DFT results

Formula  Case  Method  Remark  per-cell infrared absorption intensity for light polarized normal to the surface [km/mol]
AlN(10-10), with one NH2 on each top Al and one H on each top N  band of the bend of NH bonded to three Al (the higher in wavenumber of 2 such; 2 modes per cell) at the reacting site before the step N-H* + HfCl4 → N-HfCl3* + HCl, 0.9 nm² cell  PBEsol  not checked against measurements  0.1